1. wurtzite GaN (space group No. 186), (Mn_Ga–Be_Ga) defect complex, in its lowest form at each charge: r2SCAN (remark: not checked against measurements) min eig(Pij), elastic dipole tensor, q = +1, EF − E_VBM = 0 (positive for expansion) -10.0 eV, middle eigenvalue of the elastic dipole tensor, charge state +1, EF at the valence band maximum (positive for lattice expansion) -9.1 eV, P_max(q = +1, EF = E_VBM), largest eigenvalue of the elastic dipole tensor (positive = expansion) -7.0 eV
2. alpha-Al2O3 (space group No. 167), (Zn_Al–Cl_O) defect complex, in its lowest form at each charge: DD-r2SCAN (remark: not checked against measurements) minimum principal component of the elastic dipole tensor for q = 0 (positive = expansive) 19.1 eV, intermediate eigenvalue of the elastic dipole tensor in charge state 0 (positive for lattice expansion) 27.2 eV, largest principal value of the elastic dipole tensor in charge state 0 (positive for lattice expansion) 35.7 eV
3. diamond-cubic Ge (space group No. 227), (V_Ge–Sb_Ge) defect complex, in its lowest form at each charge: DD-r2SCAN minimum principal component of the elastic dipole tensor for q = 0 (positive = expansive) -12.1 eV, intermediate eigenvalue of the elastic dipole tensor in charge state 0 (positive for lattice expansion) -1.9 eV, largest principal value of the elastic dipole tensor in charge state 0 (positive for lattice expansion) 3.0 eV
4. Cu2O (space group No. 224), point defect Pd_i, in the lowest form on its migration path: DD-r2SCAN (remark: a rival form or path lies close; not checked against measurements) minimum principal component of the elastic dipole tensor for q = 0 (positive = expansive) 5.1 eV, intermediate eigenvalue of the elastic dipole tensor in charge state 0 (positive for lattice expansion) 6.2 eV, largest principal value of the elastic dipole tensor in charge state 0 (positive for lattice expansion) 10.8 eV